DFT results

We ran r2SCAN meta-GGA on the (100) face of ThNi2RuBe2 [Cmmm] (no spin) and found that its workfunction is 3.88 eV.